Computed values

We ran HSE06 hybrid DFT on Ir on Ti's site in tetragonal SrTiO3 (I4/mcm) (charge +1, spin 1, about C1 symmetry, nucleus: Ti with 6 O at 1.86 to 2.11 Å, 3.99 Å from the atom with the most spin, mean of 2 alike) (remark: not checked against measurements; some of the distortion may be the host's own) and found that its nuclear quadrupole coupling constant C$_Q$ of ⁴⁷Ti is 17.4 MHz and its EFG asymmetry parameter η is 0.34.
When Mo((CH$_3$)$_3$CN)2(N(CH$_3$)$_2$)2* dissociating to Mo(CH$_3$C(CH$_2$)(CH$_3$)N)((CH$_3$)$_3$CN)(N(CH$_3$)$_2$)2* + H* on Mo(321) with θ(B) = 16.2 nm⁻² (1.67 nm² cell) is calculated with optB88-vdW//rev-vdW-DF2 (remark: the same calculation in rev-vdW-DF2 missed its lab check on clean surfaces' barriers; an adsorbed state may be short-lived; the barrier may be far too high, as the path may not begin at the reactant's lowest pose), the reaction barrier measured from the adsorbed reactant is 1.33 eV.
When the band of the antisymmetric deformation of CH3 bonded to Si (6 modes per cell) at the reacting site before the step O-SiMe3* + Al2Me6 → O-Al2Me5* + SiMe4 (earlier: SiMe3(NMe2) binds at O-H and loses NMe2 as HNMe2) on hydroxylated α-Al2O3(0001), with 15.3 bridging OH per nm² (1.4 nm² cell) is calculated with rev-vdW-DF2 (remark: such values missed their lab check in r2SCAN+rVV10), the harmonic vibrational frequency (intensity-weighted average) is 1443 cm^-1.
When the reaction Si-N + HCl → Si-Cl + H-N of one molecule with one Si-N bond in Si$_4$O$_5$N$_2$ in the amorphous state (at one 1.73 Å bond picked as typical, with the attacked Si bonded to 2 O and 2 N, and the leaving N to 3 Si at angles of 123° and 125° to the bond) is calculated with PBE0-D3(BJ) on r2SCAN+rVV10 geometries (remark: a learned potential made the glass; the attacked bond doesn't fully break; a higher saddle may lie on the way), the computed zone-center band gap of the transition-state supercell is 6.01 eV.
When antimony at an interstitial site in C$_2$SiTi$_3$ (#194) is calculated with PBEsol on r2SCAN geometries (remark: not checked against measurements; it pushes an atom of Si off its site), the heat of solution of Sb from bulk antimony is 1.32 eV.
When a single interstitial In atom in a-La$_2$O$_3$ (charge +1, mean over cells' lowest sites) is calculated with r2SCAN meta-GGA (remark: this method missed its lab check; a learned potential made the glass), the distance from In to its nearest neighbor is 2.18 Å.
When gaseous PdCp(NH2) (name: amido(cyclopentadienyl)palladium) is calculated with CCSD(T)//ωB97X-D3(BJ) (remark: not checked against measurements), the EA_v is 0.91 eV and the AEA (anion rearranges) is 1.49 eV.
We ran rev-vdW-DF2 with HSE06 band edges on iron at an interstitial site in rutile GeO$_2$ (#136) (with the pure elements as reservoirs) (remark: a lower state may be missing; not checked against measurements) and found that its defect formation enthalpy with the Fermi energy at midgap is 2.27 eV and its favoured charge state with the Fermi energy at the middle of the band gap is 2 e.
We ran LAK on r2SCAN geometries on InAs (F-43m) with 6.25% of the As atoms replaced by Sn (1.1×10²¹ cm⁻³) (periodic array of neutral dopants, at the undoped r2SCAN+rVV10 lattice, no spin-orbit coupling) (remark: not checked against measurements) and found that its impurity scattering potential for holes (rms matrix element times cell volume) at q = 0.73 Å⁻¹ and 0.26 eV from the valence band edge is 200 eV Å³.
When a freestanding (111)-oriented HfO$_2$ thin film 6 cation layers thick, cut from the ferroelectric orthorhombic Pca2_1 phase (polar axis c, with 1 × (OH⁻ added on the positive face and H⁺ added on the negative face), doped with 1 La for Hf and 1 interstitial H per 45 Å² cell, dopants in the middle layers) is calculated with LDA on r2SCAN+rVV10 geometries (remark: not checked against measurements), the E$_{sol}$ (from H$_2$O and hexagonal La$_2$O$_3$, releasing m-HfO$_2$) is 0.187 eV per La.
When a Cl atom (in Cl3Hf; bonded to Hf) of reacted HfCl4 (split into Cl3Hf (on Ga and O) and Cl (on Ga)) on pristine (010) facet of β-phase Ga$_2$O$_3$ (coverage 0.73 per nm²) is calculated with r2SCAN ΔSCF on r2SCAN+rVV10 geometries (remark: not checked against measurements; the surface is metastable, as it has a lower form; other products may be lower), the Cl 2p3/2 binding energy shift relative to Cl bonded to Hf in gas-phase HfCl$_4$ is -2.41 eV, the Cl 2p3/2 CLS in the initial-state approximation, relative to Cl bonded to Hf in isolated HfCl$_4$ molecules is -1.42 eV and the final-state component ΔE$_{final}$ of the Cl 2p3/2 shift from Cl bonded to Hf in HfCl$_4$ gas is -0.99 eV.
When the reaction P-O + HCl → P-Cl + H-O of one molecule with one P-O bond in borophosphosilicate glass with three B and two P to 14 Si (modelled as Si28B6P4O75) (at one 1.57 Å bond picked for a low transition state, with the attacked P bonded to 4 O, and the leaving O to 1 P and 1 Si at an angle of 151° to the bond, at the transition state) is calculated with r2SCAN+rVV10 (remark: the glass is a bond-switching model; other bonds change too; the highest of 3 saddles), the imaginary frequency (rest of the glass fixed) is 199 cm^-1, the interatomic distance from the attacked P center to the leaving-group O is 2.21 Å, the P–Cl distance (attacked atom to the molecule's Cl) is 2.03 Å, the separation of the migrating hydrogen from the molecule-derived chlorine is 3.61 Å and the internuclear distance r from the migrating H to the leaving-group O is 1.50 Å.
When the reaction Si-H* + AlCl3 → Si-Cl* + AlHCl2 (ligand's swap with surface hydrogen) on H:Si(100)-2×1 with both atoms of every dimer singly terminated (1.18 nm² cell) is calculated with HSE06-D3(BJ)//r2SCAN+rVV10 with a ωB97M-V cluster correction (remark: not checked against measurements), the activation energy E$_a$ measured from the adsorbed state is 0.90 eV, the ΔE$_{TS}$ (vs. separated reactants) is 0.07 eV, the reverse barrier height measured from the adsorbed product state is 0.52 eV and the largest energy rise from any state to any later state along the reaction coordinate, including product desorption is 1.35 eV.
When an O atom (neighbours Ga at 1.95 Å (which has 4 O), Ga at 2.02 Å (5 O), Zn at 2.03 Å (4 O), Ga at 2.09 Å (5 O); 2.08 Å from the defect) at an O vacancy holding one H (charge -1; as H on metal; the missing O was bonded to 1 In, 1 Ga and 2 Zn; nearest metals Zn at 1.9 Å, Zn at 2.0 Å, Ga at 2.2 Å, In at 2.2 Å and Ga at 3.4 Å) in amorphous In-Ga-Zn oxide (In:Ga:Zn = 1:4:1) is calculated with r2SCAN ΔSCF (remark: not checked against measurements; a learned potential made the glass; metals trap two of the electrons, and in HSE06 such forms are almost never as stable as charge +1; includes a lasting rearrangement of the glass; without the cell's charged background, about 0.2 eV higher per unit of positive charge), the O 1s XPS binding energy shift vs. the mean over O atoms in the defect-free film is 0.92 eV.
When Cr on B's site in zinc-blende BP (F-43m) (charge -1) is calculated with DFT (PBEsol) (remark: from a small supercell, whose images affect the defect strongly), the d_Cr–P (4 nearest P) is 2.12 Å and the longitudinal force constant Φ$_L$(Cr–P) for the 4 P atoms nearest to Cr is 15.9 eV/Å².
When randomly distributed S_Ir substitutional defects in Ir (#225) (2.9 per 100 lattice sites) is calculated with DFT (PBEsol) (remark: not fully relaxed), the typical d$_{NN}$(S–S) is 4.51 Å, the typical d$_{NN}$(S→Ir) is 2.33 Å and the typical d$_{NN}$(Ir–Ir) is 2.69 Å.
When the carbon self-interstitial in C (#227) (net spin 0 μB at charge 0 and 1 μB at charge -1) is calculated with DD-r2SCAN (remark: the spin is unsure; may be a broken-symmetry spin state), the generalised configuration coordinate offset ΔQ between the 0 and -1 charge states is 0.24 amu^½ Å and the largest single-atom relaxation between charge states 0 and -1 is 0.02 Å.
We ran HSE06 band edges on the r2SCAN+rVV10 line-up on a short-circuited capacitor of tetragonal P42/nmc Hf$_{0.5}$Zr$_{0.5}$O$_2$(100) with Ta-terminated TaN(111) electrodes (8 cation planes thick, ordered alloy, clamped to the polar phase's lattice, pseudocubic indices, fourfold axis in the plane along the polar phase's long axis, rock-salt TaN strained to fit the film, abrupt single-domain model) (remark: this method missed its lab check; some inner layers became distorted; an electrode reconstructed; rough, as the potential in the film isn't linear) and found that its conduction band offset from the electrode Fermi level, mean of both interfaces is 0.93 eV and its Φ$_{Bp}$ (mean of top and bottom interfaces) is 4.92 eV.
We ran ωB97M-V/SMD//B3LYP-D4 with 12 explicit outer waters on aqueous-phase [Co(C$_6$H$_{18}$N$_4$)(H$_2$O)$_2$]2+ (octahedral, quartet, ligand bound by 4 amine N; ligand, in any protonation state: triethylenetetramine) and found that its total IAO charge on the outer water molecules is 0.27 e.
We ran PBEsol on HSE06 geometries on a defect pair of an aluminum-on-tin substitution and an aluminum-on-tin substitution in rutile O$_2$Sn (#136) (charge 0, spin 1, about C1 symmetry, nucleus: Al with 6 O at 1.87 to 2.17 Å, part of the defect, 2.17 Å from the atom with the most spin) (remark: not a gapped ground state in this method; the isotropic part lacks core polarization) and found that its a$_{iso}$(²⁷Al) is -7.14 MHz and its ²⁷Al anisotropic hyperfine constant b (A∥ = a + 2b) is 0.29 MHz.
We ran PW6B95-D3(BJ)//ωB97X-D3(BJ) on the gas-phase abstraction Rh(EtCp)(cod) + CH3 → Rh(cyclo[C(CH2CH2)CHCHCHCH])(cod) + CH4 (cod: 1,5-cyclooctadiene) (remark: the same calculation in ωB97M-V missed its lab check on activation energies) and found that its activation enthalpy at 298 K relative to the separated reactants on the doublet surface is 43.8 kJ/mol.
When a regular Si-O bond near the interface of SiO2 on relaxed Si0.25Ge0.75(001) (2.1 Å into the amorphous SiO2 from interface 1, total charge 0, reaction: among the atoms of Si-O + H2, a step that breaks Si-O and H-H and forms Si-H and O-H) is calculated with r2SCAN meta-GGA (remark: one path at one site in one model; not checked against measurements), the ΔE = E$_{final}$ − E$_{initial}$ is 1.91 eV.
When Zn$_\text{i}$ migration in zinc-blende AlAs (path: the lowest for long-range travel, charge 0) is calculated with r2SCAN meta-GGA (remark: a rival form or path lies close; not checked against measurements), the pressure derivative of the migration barrier, dE_m/dP is 3.1 Å^3, the dE_m/dε for in-plane biaxial strain, (001) plane (ε > 0 in tension) is -15 meV/%, the smallest signed change in migration barrier per unit tensile strain over all orientations, uniaxial stress along [110] is -48 meV/% and the max. dE_m/dε over orientations (uniaxial stress ∥ [110], tensile ε > 0) is 33 meV/%.
When Nb (Im-3m) (in shear on (110) along [001], other stresses relaxed) is calculated with r2SCAN meta-GGA (remark: the structure may change to another form before the highest stress; past the first instability in r2SCAN), the stiffness of the softest long-wavelength acoustic mode at a shear strain of 35% is -5.5 GPa.